Simulation summary

Ca3LaPd4 in Amm2, no. 38, (0 0 1) face, slab: large; the study of adsorption in BEEF-vdW (on RPBE's structures); BEEF-vdW ensemble uncertainty in the H adsorption energy 0.08 eV; BEEF-vdW ensemble uncertainty in the S adsorption energy 0.16 eV; BEEF-vdW ensemble uncertainty in the adsorption energy difference between H and S 0.19 eV
Mo3CoB3 in Cmcm, no. 63, (1 3 0) face; the study of adsorption in BEEF-vdW (on RPBE's structures); BEEF-vdW ensemble uncertainty in the H adsorption energy 0.06 eV; σ(E_ads) of CO from the BEEF-vdW ensemble 0.17 eV; BEEF-vdW ensemble uncertainty in the adsorption energy difference between H and CO 0.14 eV
Ta4BTe8 in Pbam, (110) surface; the study of adsorption in BEEF-vdW (on RPBE's structures); BEEF-vdW ensemble uncertainty in the H adsorption energy 0.05 eV; BEEF-vdW ensemble uncertainty in the S adsorption energy 0.13 eV; BEEF-vdW ensemble uncertainty in the adsorption energy difference between H and S 0.13 eV
YZr4N4 in I4/m, no. 87, (3 1 0) face; the study of adsorption in BEEF-vdW (on RPBE's structures); BEEF-vdW ensemble uncertainty in the H adsorption energy 0.14 eV
Zr5Pb3Te in P63/mcm, no. 193, (0001) face; the study of adsorption in BEEF-vdW (on RPBE's structures); BEEF-vdW ensemble uncertainty in the H adsorption energy 0.07 eV
calcium magnesium silicide in Pnma, no. 62, (1 0 1) face; the study of adsorption in BEEF-vdW (on RPBE's structures); BEEF-vdW ensemble uncertainty in the H adsorption energy 0.17 eV; σ(E_ads) of CO from the BEEF-vdW ensemble 0.30 eV; BEEF-vdW ensemble uncertainty in the adsorption energy difference between H and CO 0.24 eV
Ru2Ir3 in C2/c, no. 15, (2 0 -1) face; the study of adsorption in BEEF-vdW (on RPBE's structures); BEEF-vdW ensemble uncertainty in the H adsorption energy 0.10 eV; BEEF-vdW ensemble uncertainty in the S adsorption energy 0.22 eV; BEEF-vdW ensemble uncertainty in the adsorption energy difference between H and S 0.18 eV
TaNb4C5 in Immm, no. 71, (1 0 5) face; the study of adsorption in BEEF-vdW (on RPBE's structures); BEEF-vdW ensemble uncertainty in the H adsorption energy 0.15 eV; BEEF-vdW ensemble uncertainty in the N adsorption energy 0.19 eV; BEEF-vdW ensemble uncertainty in the adsorption energy difference between H and N 0.20 eV
ZrNbTc in I4mm, no. 107, (0 0 1) face; the study of adsorption in BEEF-vdW (on RPBE's structures); BEEF-vdW ensemble uncertainty in the H adsorption energy 0.09 eV
AlB2-type zirconium diboride in P6/mmm, no. 191, (10-11) face; the study of adsorption in BEEF-vdW (on RPBE's structures); BEEF-vdW ensemble uncertainty in the H adsorption energy 0.08 eV; σ(E_ads) of OH from the BEEF-vdW ensemble 0.21 eV; BEEF-vdW ensemble uncertainty in the adsorption energy difference between H and OH 0.16 eV
Ta4Ni2C in Fd-3m, (111) surface; the study of adsorption in BEEF-vdW (on RPBE's structures); BEEF-vdW ensemble uncertainty in the H adsorption energy 0.06 eV